Task: estimate the r2SCAN result for Zr6FeTe2 (P-62m).
Answer: bulk modulus 115 GPa

Q: What does r2SCAN+rVV10 give for RbHfF5 (P21/c)?
A: The bulk modulus is 59 GPa.

Task: estimate the r2SCAN+rVV10 result for Sr2SbBr (R-3m).
Answer: bulk modulus 26 GPa

Task: estimate the r2SCAN+U result for Ba4CaMn2MoO12 (R3m).
Answer: bulk modulus 101 GPa

Q: What does r2SCAN+rVV10 give for Lu3PtAl3Ge2 (P-62m)?
A: The bulk modulus is 109 GPa.

Q: What does r2SCAN give for Zr3CN2 (P-3m1)?
A: The bulk modulus is 250 GPa.

Task: estimate the r2SCAN result for CaLaNi2 (Amm2).
Answer: bulk modulus 45 GPa

Q: What does r2SCAN+rVV10 give for In3S2 (R-3m)?
A: The bulk modulus is 47 GPa.

Task: estimate the r2SCAN result for Hf3SnO8 (P2).
Answer: bulk modulus 191 GPa

Q: What does LDA give for Y4SnTe3 (Cmmm)?
A: The bulk modulus is 69 GPa.

Task: estimate the LDA result for LaZn9Al2 (I41/amd).
Answer: bulk modulus 97 GPa

Task: estimate the r2SCAN result for Sr4PtO6 (R-3c).
Answer: bulk modulus 105 GPa

Task: estimate the r2SCAN result for AcMnO3 (Pm-3m).
Answer: bulk modulus 187 GPa

Q: What does r2SCAN give for La4BiSe3 (Pmmm)?
A: The bulk modulus is 65 GPa.

Q: What does r2SCAN+rVV10 give for Be4Te3Se (I-42m)?
A: The bulk modulus is 65 GPa.

Q: What does r2SCAN+rVV10 give for Nd5Sb3 (P63/mcm)?
A: The bulk modulus is 66 GPa.

Task: estimate the r2SCAN result for Mg5SeS4 (I4/mmm).
Answer: bulk modulus 76 GPa

Task: estimate the r2SCAN result for GaAl7N8 (Cm).
Answer: bulk modulus 209 GPa

Task: estimate the r2SCAN+rVV10 result for Ge3Te4 (R-3m).
Answer: bulk modulus 38 GPa

Task: estimate the r2SCAN result for Sm5Zn (Cmcm).
Answer: bulk modulus 37 GPa

Task: estimate the r2SCAN result for Ca2SF2 (P-3m1).
Answer: bulk modulus 73 GPa

Task: estimate the r2SCAN+rVV10 result for HgTeI (C2/m).
Answer: bulk modulus 20 GPa

Task: estimate the r2SCAN+rVV10 result for Nd5AsTe4 (I4/mmm).
Answer: bulk modulus 65 GPa

Q: What does r2SCAN give for Th2Hg3Sn3 (Pmmm)?
A: The bulk modulus is 75 GPa.